{"formula": "Cu", "xc": "PBE", "a [angstrom]": 3.643, "mass per unit volume [g cm⁻³]": 8.728, "average distance from each atom to its closest neighbor [angstrom]": 2.576, "minimum distance between any two atoms [angstrom]": 2.576, "expt.": "a = 3.615 Å (291 K, X-ray diffraction), density = 8.96 g/cm³ (cubic, 298 K)"}
{"formula": "Zn3CdS2Te2", "sg": "Cmm2", "case": "tellurium-site arsenic (As_Te), 12.5% As", "xc": "r2SCAN", "a [angstrom]": 8.077, "lattice constant b [angstrom]": 8.348, "c-axis length [angstrom]": 5.896, "average distance from the impurity site to the 4 nearest atoms [angstrom]": 2.445, "atomic volume change ΔΩ/Ω_0 [%]": -1.685}